r2SCAN on geometries relaxed in each spin gives gaseous Ru(thd)3 (from the crystal with space group C2/c, 4 formula units per primitive cell, hypothetical packing copied from the Sc analogue, an ordered model of a disordered crystal) an energy of the S = 3/2 state relative to the S = 1/2 state of 162 kJ/mol.